Simulation summary

Q: What does RPBE give for Re_4 on clean ZrN(100) (lowest-energy geometry found, no chemical reaction with the support) (remark: the same calculation in r2SCAN+rVV10 missed its lab check)?
A: The E_b/n relative to isolated adatoms (positive = attractive) is 1.45 eV, the ΔE per atom relative to bulk metal is 2.18 eV, the E_bind per atom, free-atom reference (positive = stable) is 4.87 eV and the energy cost of dividing into two surface-bound clusters with 2 and 2 atoms is 2.91 eV.

Task: estimate the rev-vdW-DF2 result for a cluster of 4 Ag atoms on a MoSe₂ monolayer (lowest-energy geometry found, no chemical reaction with the support) (remark: the same calculation in r2SCAN+rVV10 missed its lab check).
Answer: E_b/n relative to isolated adatoms (positive = attractive) 0.82 eV, ΔE per atom relative to bulk metal 1.25 eV, E_bind per atom, free-atom reference (positive = stable) 1.51 eV and energy cost of dividing into two surface-bound clusters with 2 and 2 atoms 1.14 eV

Q: What does r²SCAN+rVV10 give for Sn_5 on clean RuO₂(110) (lowest-energy geometry found, no chemical reaction with the support) (remark: this method missed its lab check; the slab's magnetism may be an artefact)?
A: The E_b/n relative to isolated adatoms (positive = attractive) is -0.25 eV, the single-atom removal energy, referenced to an isolated adatom on the surface is -0.12 eV and the E_bind per atom, free-atom reference (positive = stable) is 3.99 eV.

Q: What does rev-vdW-DF2 give for a cluster of 2 Nb atoms on a WS₂ monolayer (lowest-energy geometry found, no chemical reaction with the support) (remark: the same calculation in r2SCAN+rVV10 missed its lab check; the intact adatom is only metastable)?
A: The E_b/n relative to isolated adatoms (positive = attractive) is 1.38 eV and the single-atom removal energy, referenced to an isolated adatom on the surface is 2.76 eV.

Task: estimate the PBEsol result for a 5-atom W cluster on bare monoclinic ZrO2(-111) (lowest form found, unreacted with the surface) (remark: the same calculation in r2SCAN+rVV10 missed its lab check; rests on an intact structure that is metastable against reacting with the surface).
Answer: E_b/n relative to isolated adatoms (positive = attractive) 2.84 eV, single-atom removal energy, referenced to an isolated adatom on the surface 3.92 eV, ΔE per atom relative to bulk metal 2.91 eV, E_bind per atom, free-atom reference (positive = stable) 6.23 eV and energy cost of dividing into two surface-bound clusters with 3 and 2 atoms 4.79 eV

Task: estimate the rev-vdW-DF2 result for Fe_6 adsorbed on a 2D h-BN monolayer (lowest-energy geometry found, no chemical reaction with the support) (remark: the same calculation in r2SCAN+rVV10 missed its lab check).
Answer: E_b/n relative to isolated adatoms (positive = attractive) 2.51 eV, single-atom removal energy, referenced to an isolated adatom on the surface 3.56 eV, ΔE per atom relative to bulk metal 2.23 eV, E_bind per atom, free-atom reference (positive = stable) 2.80 eV, energy cost of dividing into two surface-bound clusters with 4 and 2 atoms 4.58 eV and energy cost of dividing into two surface-bound clusters with 3 and 3 atoms 4.81 eV

Q: What does rev-vdW-DF2 give for Bi_2 on hydroxylated α-Al₂O₃(0001) (15.3 bridging OH nm⁻²) (lowest-energy geometry found, no chemical reaction with the support) (remark: the same calculation in r2SCAN+rVV10 missed its lab check; the flat form isn't level)?
A: The E_b/n relative to isolated adatoms (positive = attractive) is 1.24 eV, the single-atom removal energy, referenced to an isolated adatom on the surface is 2.48 eV and the E_bind per atom, free-atom reference (positive = stable) is 1.76 eV.

Task: estimate the RPBE result for a 2-atom Ru cluster on Ru(0001), with a full layer of H in fcc hollows (lowest-energy configuration found, surface reaction allowed) (remark: the same calculation in r2SCAN+rVV10 missed its lab check; it reacts with the surface, and a lower structure may well be missing).
Answer: E_b/n relative to isolated adatoms (positive = attractive) 0.68 eV

Q: What does r²SCAN+rVV10 give for Ti_4 cluster on the clean m-HfO₂(1̄11) surface (lowest-energy geometry found, no chemical reaction with the support) (remark: this method missed its lab check; rests on an intact structure that is metastable against reacting with the surface)?
A: The E_b/n relative to isolated adatoms (positive = attractive) is 0.83 eV, the single-atom removal energy, referenced to an isolated adatom on the surface is 1.12 eV and the energy cost of dividing into two surface-bound clusters with 2 and 2 atoms is 1.67 eV.

Task: estimate the r²SCAN+rVV10 result for Mg_3 cluster adsorbed on Ta(110) (lowest-energy geometry found, no chemical reaction with the support) (remark: this method missed its lab check).
Answer: E_b/n relative to isolated adatoms (positive = attractive) -0.05 eV, single-atom removal energy, referenced to an isolated adatom on the surface -0.09 eV, ΔE per atom relative to bulk metal -0.49 eV and E_bind per atom, free-atom reference (positive = stable) 2.31 eV

Task: estimate the PBEsol result for a 2-atom Al cluster on bare Ge(100), with buckled dimers (p(2×2)) (lowest form found, unreacted with the surface) (remark: the same calculation in r2SCAN+rVV10 missed its lab check; may include a change of the surface itself; the intact adatom is only metastable).
Answer: E_b/n relative to isolated adatoms (positive = attractive) 0.59 eV and single-atom removal energy, referenced to an isolated adatom on the surface 1.19 eV

Q: What does r²SCAN+rVV10 give for a 4-atom Fe cluster on TiN(111) terminated by a complete F layer at the positions of the next N layer (lowest-energy geometry found, no chemical reaction with the support) (remark: this method missed its lab check; rests on an intact structure that is metastable against reacting with the surface; an idealized termination)?
A: The E_b/n relative to isolated adatoms (positive = attractive) is 1.48 eV, the single-atom removal energy, referenced to an isolated adatom on the surface is 2.56 eV, the ΔE per atom relative to bulk metal is 2.83 eV, the E_bind per atom, free-atom reference (positive = stable) is 2.05 eV and the energy cost of dividing into two surface-bound clusters with 2 and 2 atoms is 3.48 eV.

Task: estimate the r²SCAN+rVV10 result for Mn_6 on clean RuAl(110) (lowest-energy geometry found, no chemical reaction with the support) (remark: this method missed its lab check; the program warned about an electronic state; the slab's magnetism may be an artefact).
Answer: E_b/n relative to isolated adatoms (positive = attractive) 0.16 eV, single-atom removal energy, referenced to an isolated adatom on the surface 0.29 eV, E_bind per atom, free-atom reference (positive = stable) 3.65 eV and energy cost of dividing into two surface-bound clusters with 3 and 3 atoms 0.12 eV

Q: What does rev-vdW-DF2 give for a 5-atom Sn cluster on monolayer MoTe2 (lowest form found, unreacted with the surface) (remark: the same calculation in r2SCAN+rVV10 missed its lab check)?
A: The E_b/n relative to isolated adatoms (positive = attractive) is 1.47 eV, the single-atom removal energy, referenced to an isolated adatom on the surface is 1.91 eV and the energy cost of dividing into two surface-bound clusters with 3 and 2 atoms is 2.10 eV.

Q: What does rev-vdW-DF2 give for Fe_4 on clean AlN(101̄0) (lowest-energy geometry found, no chemical reaction with the support) (remark: the same calculation in r2SCAN+rVV10 missed its lab check; the flat form isn't level)?
A: The E_b/n relative to isolated adatoms (positive = attractive) is 0.98 eV, the single-atom removal energy, referenced to an isolated adatom on the surface is 1.44 eV, the ΔE per atom relative to bulk metal is 1.51 eV, the E_bind per atom, free-atom reference (positive = stable) is 3.52 eV and the energy cost of dividing into two surface-bound clusters with 2 and 2 atoms is 0.90 eV.

Task: estimate the HSE06+D3(BJ)//r²SCAN+rVV10 result for 2-atom Ti cluster on H-passivated Si(111) with one H per surface Si atom (lowest-energy configuration found, surface reaction allowed) (remark: the same calculation in r2SCAN+rVV10 missed its lab check; it reacts with the surface, and a lower structure may well be missing).
Answer: E_b/n relative to isolated adatoms (positive = attractive) 0.61 eV

Q: What does r²SCAN+rVV10 give for Mg_4 cluster adsorbed on Ag(111) (lowest-energy geometry found, no chemical reaction with the support) (remark: this method missed its lab check)?
A: The E_b/n relative to isolated adatoms (positive = attractive) is 0.14 eV, the single-atom removal energy, referenced to an isolated adatom on the surface is 0.15 eV, the ΔE per atom relative to bulk metal is 0.14 eV, the E_bind per atom, free-atom reference (positive = stable) is 1.68 eV and the energy cost of dividing into two surface-bound clusters with 2 and 2 atoms is 0.41 eV.

Q: What does rev-vdW-DF2 give for a 5-atom Co cluster on α-cristobalite SiO2(101) with 4.9 NH2 per nm² (lowest form found, unreacted with the surface) (remark: the same calculation in r2SCAN+rVV10 missed its lab check; may include a change of the surface itself; the surface is metastable, as it has a lower form)?
A: The E_b/n relative to isolated adatoms (positive = attractive) is 0.99 eV, the ΔE per atom relative to bulk metal is 2.34 eV and the E_bind per atom, free-atom reference (positive = stable) is 2.83 eV.

Q: What does RPBE give for Sb_5 on clean TaC(100) (lowest-energy geometry found, no chemical reaction with the support) (remark: the same calculation in r2SCAN+rVV10 missed its lab check)?
A: The E_b/n relative to isolated adatoms (positive = attractive) is -0.17 eV, the single-atom removal energy, referenced to an isolated adatom on the surface is -0.23 eV, the E_bind per atom, free-atom reference (positive = stable) is 2.45 eV and the energy cost of dividing into two surface-bound clusters with 3 and 2 atoms is 0.73 eV.

Q: What does HSE06+D3(BJ)//r²SCAN+rVV10 give for a 4-atom Nb cluster on bare GaAs(110) (lowest form found, unreacted with the surface) (remark: the same calculation in r2SCAN+rVV10 missed its lab check; a much lower form counts as reacted only by a slightly stretched bond; a larger cell may hold a lower, longer shape; rests on an intact structure that is metastable against reacting with the surface; the flat form isn't level)?
A: The E_b/n relative to isolated adatoms (positive = attractive) is 0.82 eV, the E_bind per atom, free-atom reference (positive = stable) is 5.25 eV and the energy cost of dividing into two surface-bound clusters with 2 and 2 atoms is 1.53 eV.

Q: What does RPBE give for a 2-atom Nb cluster on clean TiSi₂(001) in the C54 structure (lowest-energy configuration found, surface reaction allowed) (remark: the same calculation in r2SCAN+rVV10 missed its lab check; may include a change of the surface itself; it reacts with the surface, and a lower structure may well be missing; the thin slab distorts; the surface is metastable, as it has a lower form)?
A: The E_b/n relative to isolated adatoms (positive = attractive) is -1.65 eV, the ΔE per atom relative to bulk metal is 0.18 eV and the E_bind per atom, free-atom reference (positive = stable) is 6.21 eV.

Task: estimate the rev-vdW-DF2 result for Ru_3 on clean InP(110) (lowest-energy configuration found, surface reaction allowed) (remark: the same calculation in r2SCAN+rVV10 missed its lab check; an atom lies within the surface; it reacts with the surface, and a lower structure may well be missing).
Answer: E_b/n relative to isolated adatoms (positive = attractive) 0.69 eV and ΔE per atom relative to bulk metal 0.67 eV

Task: estimate the PBEsol result for the Pt_n cluster (n = 2) on a clean wurtzite ZnO(101̄0) slab (lowest-energy geometry found, no chemical reaction with the support) (remark: the same calculation in r2SCAN+rVV10 missed its lab check; the intact adatom is only metastable).
Answer: E_b/n relative to isolated adatoms (positive = attractive) 0.61 eV and single-atom removal energy, referenced to an isolated adatom on the surface 1.22 eV

Q: What does r²SCAN+rVV10 give for Ti_3 cluster on the clean distorted cubic TaN(100) surface (lowest-energy geometry found, no chemical reaction with the support) (remark: this method missed its lab check; the intact adatom is only metastable; rests on an intact structure that is metastable against reacting with the surface; the slab's magnetism may be an artefact; a soft, vacancy-free slab, unlike the real crystal)?
A: The E_b/n relative to isolated adatoms (positive = attractive) is 0.56 eV and the single-atom removal energy, referenced to an isolated adatom on the surface is 0.80 eV.

Task: estimate the r²SCAN+rVV10 result for Re_2 on clean GaN(101̄0) (lowest-energy geometry found, no chemical reaction with the support) (remark: this method missed its lab check; rests on an intact structure that is metastable against reacting with the surface).
Answer: E_b/n relative to isolated adatoms (positive = attractive) 1.23 eV, single-atom removal energy, referenced to an isolated adatom on the surface 2.47 eV, ΔE per atom relative to bulk metal 3.47 eV and E_bind per atom, free-atom reference (positive = stable) 4.49 eV

Q: What does RPBE give for Re_5 cluster adsorbed on Cu(111) (lowest-energy geometry found, no chemical reaction with the support) (remark: the same calculation in r2SCAN+rVV10 missed its lab check)?
A: The E_b/n relative to isolated adatoms (positive = attractive) is 2.46 eV, the single-atom removal energy, referenced to an isolated adatom on the surface is 2.80 eV, the ΔE per atom relative to bulk metal is 2.30 eV, the E_bind per atom, free-atom reference (positive = stable) is 4.74 eV and the energy cost of dividing into two surface-bound clusters with 3 and 2 atoms is 3.79 eV.

Q: What does PBEsol give for Fe_5 on clean MgO(100) (lowest-energy geometry found, no chemical reaction with the support) (remark: the same calculation in r2SCAN+rVV10 missed its lab check)?
A: The E_b/n relative to isolated adatoms (positive = attractive) is 1.78 eV, the ΔE per atom relative to bulk metal is 2.20 eV, the E_bind per atom, free-atom reference (positive = stable) is 3.45 eV and the energy cost of dividing into two surface-bound clusters with 3 and 2 atoms is 3.36 eV.

Task: estimate the r²SCAN+rVV10 result for a 1T-PtSe₂-monolayer-supported Rh3 cluster (lowest-energy geometry found, no chemical reaction with the support) (remark: this method missed its lab check; rests on an intact structure that is metastable against reacting with the surface; the flat form isn't level).
Answer: E_b/n relative to isolated adatoms (positive = attractive) 0.39 eV

Q: What does HSE06+D3(BJ)//r²SCAN+rVV10 give for a 1T-SnS₂-monolayer-supported Bi2 cluster (lowest-energy geometry found, no chemical reaction with the support) (remark: the same calculation in r2SCAN+rVV10 missed its lab check; the intact adatom is only metastable)?
A: The E_b/n relative to isolated adatoms (positive = attractive) is 0.77 eV and the single-atom removal energy, referenced to an isolated adatom on the surface is 1.54 eV.

Task: estimate the r²SCAN+rVV10 result for a supported Au cluster (6 atoms) on clean TiO₂(110) in the rutile structure (lowest-energy geometry found, no chemical reaction with the support) (remark: this method missed its lab check; depends on the slab's thickness).
Answer: E_b/n relative to isolated adatoms (positive = attractive) 1.53 eV, single-atom removal energy, referenced to an isolated adatom on the surface 1.56 eV, ΔE per atom relative to bulk metal 1.25 eV, E_bind per atom, free-atom reference (positive = stable) 2.57 eV, energy cost of dividing into two surface-bound clusters with 4 and 2 atoms 0.73 eV and energy cost of dividing into two surface-bound clusters with 3 and 3 atoms 1.61 eV

Task: estimate the HSE06+D3(BJ)//r²SCAN+rVV10 result for the Ti cluster of 6 atoms on β-Si₃N₄(101̄0) carrying 4.5 NH₂/nm² and 4.5 NH/nm² (lowest-energy geometry found, no chemical reaction with the support) (remark: the same calculation in r2SCAN+rVV10 missed its lab check; may include a change of the surface itself; rests on an intact structure that is metastable against reacting with the surface).
Answer: E_b/n relative to isolated adatoms (positive = attractive) 1.29 eV, E_bind per atom, free-atom reference (positive = stable) 2.75 eV and energy cost of dividing into two surface-bound clusters with 4 and 2 atoms 2.43 eV

Q: What does PBEsol give for the clean W-terminated WC(0001) surface with an adsorbed In_3 cluster (lowest-energy geometry found, no chemical reaction with the support) (remark: the same calculation in r2SCAN+rVV10 missed its lab check)?
A: The E_b/n relative to isolated adatoms (positive = attractive) is 0.37 eV, the single-atom removal energy, referenced to an isolated adatom on the surface is 0.63 eV and the E_bind per atom, free-atom reference (positive = stable) is 3.32 eV.